r2SCAN meta-GGA run on RaGe (Cmcm) finished: net magnetic moment μ = 0.00 μB per atom
r2SCAN meta-GGA run on CaHfN2 (R-3m) finished: net magnetic moment μ = 0.00 μB per atom
r2SCAN meta-GGA run on hexagonal Na₃Ca₃AlAs₄ (P6₃mc, No. 186) finished: net magnetic moment μ = 0.00 μB per atom
r2SCAN+rVV10 run on monoclinic PS₂ (P2₁, No. 4) finished: net magnetic moment μ = 0.00 μB per atom
HSE06 hybrid DFT run on orthorhombic La₂Te₂S (Pnma, No. 62) finished: net magnetic moment μ = 0.00 μB per atom
r2SCAN+rVV10 run on tetragonal Ag₂ZnSnTe₄ (I4̄, No. 82) finished: net magnetic moment μ = 0.00 μB per atom
r2SCAN+rVV10 run on orthorhombic RbSc₂F₇ (Cmmm, No. 65) finished: net magnetic moment μ = 0.00 μB per atom
r2SCAN meta-GGA run on VNiAl (P4mm) (remark: the magnetic order is undecided) finished: net magnetic moment μ = 0.24 μB per atom
r2SCAN meta-GGA run on tetragonal NiPt₈ (I4/mmm, No. 139) finished: net magnetic moment μ = 0.32 μB per atom
r2SCAN+U run on triclinic Ba₂Cu₂VF₁₂ (P1̄, No. 2) (remark: the magnetic order is undecided) finished: net magnetic moment μ = 0.00 μB per atom
r2SCAN meta-GGA run on monoclinic BaSb₂Se₄ (P2₁/c, No. 14) finished: net magnetic moment μ = 0.00 μB per atom
r2SCAN meta-GGA run on tetragonal In₄GeS₃ (I4/mmm, No. 139) finished: net magnetic moment μ = 0.00 μB per atom
r2SCAN meta-GGA run on Sc4GaTe3 (P2/c) finished: net magnetic moment μ = 0.00 μB per atom
r2SCAN+U+rVV10 run on triclinic Fe₁₁O₁₂ (P1̄, No. 2) finished: net magnetic moment μ = 0.00 μB per atom
r2SCAN meta-GGA run on cubic LiTiCoSi (F4̄3m, No. 216) finished: net magnetic moment μ = 0.00 μB per atom
r2SCAN meta-GGA run on trigonal Fe₇Co₂ (P3̄m1, No. 164) finished: net magnetic moment μ = 2.45 μB per atom
r2SCAN meta-GGA run on rhombohedral CdInAsS (R3m, No. 160) finished: net magnetic moment μ = 0.00 μB per atom
r2SCAN meta-GGA run on PaV3O6 (R3) finished: net magnetic moment μ = 0.20 μB per atom
r2SCAN+U run on monoclinic Mg₃Ni₃MnO₈ (C2/m, No. 12) finished: net magnetic moment μ = 0.07 μB per atom
r2SCAN+rVV10 run on orthorhombic Sr₃As₄ (Fdd2, No. 43) finished: net magnetic moment μ = 0.00 μB per atom
r2SCAN meta-GGA run on cubic NbRuBe₄ (F4̄3m, No. 216) finished: net magnetic moment μ = 0.00 μB per atom
r2SCAN+U run on LiV4O10 (P1) (remark: the magnetic order is undecided) finished: net magnetic moment μ = 0.00 μB per atom
r2SCAN meta-GGA run on monoclinic CsSbSe₂ (P2₁/c, No. 14) finished: net magnetic moment μ = 0.00 μB per atom
r2SCAN meta-GGA run on AgO (P21/c) finished: net magnetic moment μ = 0.00 μB per atom
r2SCAN meta-GGA run on Ruddlesden-Popper Sr₂FeO₄ (remark: the magnetic order is undecided) finished: net magnetic moment μ = 0.55 μB per atom
r2SCAN meta-GGA run on orthorhombic Pr₃OsSi (Fmmm, No. 69) (remark: 4f moments left out; the magnetic order is undecided) finished: net magnetic moment μ = 0.12 μB per atom
r2SCAN+rVV10 run on tetragonal CuIn₂AsTe₂ (I4̄m2, No. 119) finished: net magnetic moment μ = 0.00 μB per atom
r2SCAN meta-GGA run on TiCoPt (P4/nmm) (remark: the magnetic order is undecided) finished: net magnetic moment μ = 0.51 μB per atom
r2SCAN+U+rVV10 run on gamma-iron(III) oxyhydroxide (Cmc2₁, No. 36) finished: net magnetic moment μ = 0.00 μB per atom
r2SCAN meta-GGA run on Ag2HgSiSeS3 (Cm) finished: net magnetic moment μ = 0.00 μB per atom
r2SCAN meta-GGA run on LiAlTiO4 (Imma) finished: net magnetic moment μ = 0.00 μB per atom
r2SCAN meta-GGA run on hexagonal Ti₂Ga (P6₃/mmc, No. 194) finished: net magnetic moment μ = 0.25 μB per atom